Compound	Space group	System	Theory	Result
LiB2CN	Pnma	-	HSE06	calculated smallest direct gap 2.83 eV
SnAsS	P-3m1	-	r2SCAN+rVV10	net magnetic moment μ 0.00 μ_B/atom
GeTaO4	P21/m	-	r2SCAN	density 7.06 g/cm3; energy relative to competing phases 80 meV/atom; cohesive energy per atom 6.27 eV atom⁻¹
antiperovskite La3AlN	Pm-3m	-	derived from r2SCAN and from the RPA on formation and cohesion (on r2SCAN's orbitals)	absolute difference between the RPA and DFT formation energies 0.11 eV atom⁻¹
ThZr2Fe9	R-3m	-	r2SCAN	volume 15.0 Å³ per atom
ScZr3O3N3	R-3	-	r2SCAN	incompressibility 200 GPa
tungsten monoxide	P42/mmc	-	r2SCAN+U	volume 13.1 Å³ per atom
LaHfFe2	Pmm2	-	r2SCAN	formation energy from the elements 0.03 eV atom⁻¹
MgH10SO8	P1	-	a learned potential, on a structure that the potential relaxed and DFT didn't	volume after relaxation with a machine-learning interatomic potential instead of DFT 8.68 Å³ per atom; energy of formation ΔEf from a machine-learned interatomic potential at the geometry optimized with that potential rather than DFT -1.373 eV atom⁻¹; machine-learned force field energy above the hull of competing phases (MLFF-optimised geometry, not optimised by DFT) 42 meV/atom
LiCo2O4	C2/c	-	r2SCAN+U	volume 9.0 Å³ per atom
Mn2NbAl	Fm-3m	(110) surface	r2SCAN	vacuum work function 4.32 eV
KBaAs	F-43m	-	r2SCAN	shear elastic modulus 12 GPa; Young's modulus E 30 GPa